Calculated properties

At the r2SCAN meta-GGA level, In$_6$GaSnO$_{12}$ (#148) shows an electron-phonon resistivity at 300 K of 13.5 uOhm cm.